r2SCAN shifted to the HSE06 gap predicts that tetragonal SrAgF₄ in I4/mcm has a real part of the refractive index at 589 nm with the electric field perpendicular to c of 1.60 and a n (E ∥ c, λ = 589 nm) of 1.71.